When a Pd–H defect pair (Pd_{Si}–H_{i}) in Si (elemental silicon) (charge 0, spin 1/2, about C1 symmetry, nucleus: Si with 4 Si at 2.35 to 2.36 Å, 3.85 Å from the atom with the most spin) is calculated with PBEsol on HSE06 geometries, the Voronoi atomic spin population ρ is 0.026 electrons.
When Hf-site Mo in monoclinic hafnium(IV) oxide (charge -2, spin 1, about C1 symmetry, nucleus: Hf with 7 O at 2.03 to 2.25 Å, 3.16 Å from the atom with the most spin) is calculated with HSE06 (remark: this charge is never the stable one), the Voronoi atomic spin population ρ is -0.004 electrons, the integrated s spin density inside the atomic PAW sphere is 0.001 electrons and the N_d↑ − N_d↓ in the atom's PAW sphere is -0.006 electrons.
We ran HSE06 on a C–O defect pair (C_{i}–O_{i}) in 4H-carborundum (4H polytype, charge +1, spin 1/2, about Cs symmetry, nucleus: Si with 3 C at 1.72 to 1.79 Å and 1 O at 1.74 Å, 1.72 Å from the atom with the most spin) and found that its Voronoi atomic spin population ρ is 0.014 electrons, its integrated s spin density inside the atomic PAW sphere is -0.004 electrons, its spin-up minus spin-down p occupation in the atom's PAW sphere is -0.007 electrons and its N_d↑ − N_d↓ in the atom's PAW sphere is 0.016 electrons.
When a P self-interstitial in GaP (gallium monophosphide) (charge 0, spin 1/2, about Cs symmetry, nucleus: P with 4 Ga at 2.36 to 2.39 Å, 3.12 Å from the atom with the most spin, mean of 2 alike) is calculated with r2SCAN on HSE06 geometries, the Voronoi atomic spin population ρ is 0.024 electrons.
When a N–F defect pair (N_{O}–F_{i}) in α-quartz silicon(IV) oxide (charge -1, spin 1/2, about C1 symmetry, nucleus: Si with 3 O at 1.62 to 1.63 Å and 1 N at 1.69 Å, 1.69 Å from the atom with the most spin) is calculated with r2SCAN on HSE06 geometries, the Voronoi atomic spin population ρ is 0.021 electrons.
We ran HSE06 on a vacancy–vacancy defect pair (V_{O}–V_{O}) in monoclinic zirconium(IV) oxide (charge -1, spin 1/2, on the O site with 4 Zr at a mean 2.21 Å and the O site with 4 Zr at a mean 2.21 Å, about Ci symmetry, nucleus: Zr with 6 O at 2.05 to 2.26 Å, 3.46 Å from the atom with the most spin, mean of 2 alike) and found that its Voronoi atomic spin population ρ is 0.021 electrons, its integrated s spin density inside the atomic PAW sphere is 0.002 electrons, its spin-up minus spin-down p occupation in the atom's PAW sphere is 0.001 electrons and its N_d↑ − N_d↓ in the atom's PAW sphere is 0.009 electrons.
When Fe on Si's site in β-Si3N4 (space group P63/m) (charge -2, spin 2, about Cs symmetry, nucleus: Si with 4 N at 1.66 to 1.76 Å, 3.14 Å from the atom with the most spin, mean of 2 alike) is calculated with HSE06, the Voronoi atomic spin population ρ is 0.011 electrons, the integrated s spin density inside the atomic PAW sphere is 0.002 electrons, the spin-up minus spin-down p occupation in the atom's PAW sphere is 0.004 electrons and the N_d↑ − N_d↓ in the atom's PAW sphere is 0.004 electrons.